1. ordered In$_{0.5}$Ga$_{0.5}$P$_{0.5}$Sb$_{0.5}$(100) slab in Pmm2, film thickness 18.9 Å: SOGGA calculated direct band gap 0.310 eV
2. Y$_{2}$RhPt$_{5}$ in Pbam, neutral hydrogen interstitial, 32-atom supercell, referenced to the pure elements: DFT-PBEsol ΔE$_{f}$ -0.31 eV
3. Sr$_{2}$MgAu$_{4}$Si$_{3}$ in P$\bar{4}$m2: DFT-r2SCAN lattice parameter a 4.402 Å, unit-cell edge length c 10.61 Å
4. Mg$_{10}$LaPd$_{2}$ in P$\bar{1}$: DFT-r2SCAN lattice parameter a 5.726 Å, lattice constant b 7.431 Å, unit-cell edge length c 7.797 Å
5. YNi$_{2}$Al$_{2}$(100) slab in I4/mmm, film thickness 3.9 Å: r2SCAN+rVV10 E$_{vac}$ − E$_{F}$ 4.15 eV
6. TaNb$_{2}$W$_{4}$Mo in Pmmm, zirconium replacing niobium, substituted fraction x = 1/8: HISS DOS within ~0.4 eV of E$_{F}$ 0.500 states/eV per atom
7. CsCl-type CaPd(110) slab, film thickness 14.7 Å: r2SCAN-L calculated VBM–CBM gap 0.00 eV
8. Ba$_{3}$Au$_{8}$Sn$_{3}$ in C2/m, copper replacing gold (8-fold site), 12.5% Cu doping: DFT-PBEsol DOS within ~0.4 eV of E$_{F}$ 0.419 states/eV per atom
9. Al2Au2Dy in P4/nmm: PBEsol+U DOS within ~0.2 eV of E$_{F}$ 1.239 states/eV per atom, spin polarization around the Fermi energy -67.01 %, largest local magnetic moment (spin contribution) 4.362 μ_B
10. In4Ga2P3Sb3 in P1, neutral In vacancy (site 4 of 4), 36-atom cell, from the pure elements: DFT-PBEsol ΔE$_{f}$ 1.15 eV
11. Zr$_{4}$IrGa(100) slab in I422, film thickness 6.6 Å: r2SCAN+SOC DOS within ~0.2 eV of E$_{F}$ 0.877 states/eV per atom
12. ZrTa8Nb2 in C2/m, (001) surface, 7.1 Å film: DFT-PBEsol E$_{vac}$ − E$_{F}$ 3.94 eV